Q: What does DFT (r2SCAN) give for the (100) surface of Y5MgZn4 [P4/mmm] (ending in 5 Y over MgZn4)?
A: The work function φ is 3.04 eV.

Q: What does r2SCAN with HSE06 band edges give for interstitial lithium (Li_i) in Li8PbO6 [R-3, no. 148] (remark: further charges may be stable)?
A: The no. of unpaired electrons for defect charge +1 is 0.00 and the no. of unpaired electrons for defect charge 0 is 1.

Task: estimate the r2SCAN+rVV10 with HSE06 band edges result for an interstitial lithium atom (Li_i) in CuC2N3 [Cmcm, no. 63] (remark: further charges may be stable).
Answer: no. of unpaired electrons for defect charge +1 0.00 and no. of unpaired electrons for defect charge 0 1

Q: What does DFT (r2SCAN) give for a (0 0 1)-oriented surface of Sr2InIrO6 double perovskite (outermost layer Sr2O2, subsurface 2 O, from the bulk band edges)?
A: The VBM depth below vacuum is 2.94 eV.

Task: estimate the hybrid DFT (HSE06) result for O vacancy in La3GaO6 [Cmc21] (site 8b at 0.16 0.01 0.27) (remark: further charges may be stable).
Answer: (+2/+1) double donor level above the valence band 3.60 eV, (+2/+1) double donor level below the conduction band 1.88 eV, (+1/0) donor level above the valence band 4.65 eV and (+1/0) donor level below the conduction band 0.83 eV

Task: estimate the r2SCAN+rVV10 result for a (1 1 0)-oriented surface of AgCuZnSiTe4 [I-4, no. 82] (outermost layer a half-occupied layer of AgCuTe2, subsurface Te).
Answer: outward shift δz of outer Te atoms with respect to mid-slab 0.04 Å, outward shift δz of outer Cu atoms with respect to mid-slab -1.97 Å and outward shift δz of outer Ag atoms with respect to mid-slab -0.60 Å

Task: estimate the DFT (r2SCAN) result for a (3 1 0)-oriented surface of NiCoCr4S8 [F-43m, no. 216] (outermost layer a half-occupied layer of Cr2S4, subsurface 2 S).
Answer: outward shift δz of outer S atoms with respect to mid-slab 0.12 Å and outward shift δz of outer Cr atoms with respect to mid-slab -0.59 Å

Task: estimate the DFT (r2SCAN) result for a (0001)-oriented surface of HgGa4P4Se [R3m, no. 160] (outermost layer a half-occupied layer of Hg, subsurface Se, from the bulk band edges).
Answer: VBM depth below vacuum 4.87 eV

Q: What does hybrid DFT (HSE06) give for tin replacing bismuth (SnBi) in BiInTeS2 [P2_1/m, no. 11] (remark: further charges may be stable)?
A: The (+1/−1) transition level above the valence band is 0.75 eV and the (+1/−1) transition level below the conduction band is 0.86 eV.

Q: What does r2SCAN with HSE06 band edges give for AgMnO4 [P2_1/c, no. 14]?
A: The Fermi-level limit for hole doping measured upward from the top of the valence band is 0.56 eV and the n-type doping limit below the CBM is -0.74 eV.

Task: estimate the hybrid DFT (HSE06) result for the (101) surface of BaMg2Bi2 [I4/mmm] (ending in half a plane of Ba over Mg, from the bulk band edges).
Answer: VBM depth below vacuum 2.67 eV

Task: estimate the r2SCAN with HSE06 band edges result for an aluminum vacancy defect (VAl) in Al2(CN2)3 [R-3c, no. 167].
Answer: no. of unpaired electrons for defect charge -2 1 and no. of unpaired electrons for defect charge -3 0.00